DFT results

[r2SCAN shifted to the HSE06 gap] Rb4P2S6·6H2O [P21/c]: index of refraction at 56° to the a-axis for a wavelength of 589 nm = 1.81, RI at 589 nm (32° from the c axis) = 1.87, RI at 589 nm (along b) = 1.87